Computed values

r2SCAN run on LiMnO2 [Pmmn] finished: distance from O to its farthest first-shell neighbor = 2.287 Å
MEAM (force field) run on MnFeCo3Ni3 intermetallic [#115], -3% biaxial strain in the (001) plane, other dimensions held finished: ΔE vs. the undeformed cell = 30.16 meV atom⁻¹, mean biaxial stress (tension positive) = -15.39 GPa
PBE run on GaInAsN [#160] finished: density = 5.737 g/cm³, mean nearest-neighbor separation = 2.276 Å, a-axis lattice constant = 3.716 Å, length of lattice vector c = 19.85 Å, avg. NN distance at the N site (4 neighbors) = 2.194 Å
optB88-vdW run on stannic selenide, ultrathin sheet finished: mh* (harmonic average over directions) = 0.375 mₑ
MACE-MPA-0 (machine-learned potential) run on molybdenum diboride [#194] finished: formation enthalpy = -0.4 eV per atom [expt.: MoB2 (hexagonal, P6/mmm): formation enthalpy -96.2 kJ/mol, or -0.332 eV/atom (298 K)]
PBE+U run on calcium lanthanum vanadium oxide (CaLaV2O6) [#4] finished: magnetic moment = 0.0 μB per atom
r2SCAN run on ordered Sn0.125Si0.875 [#146] finished: mean atomic volume = 20 Å^3/atom
r2SCAN run on CaMgAsCl [#25] (remark: doubtful: the gap is so narrow that the bands may be inverted) finished: electron effective mass m* = 0.19 mₑ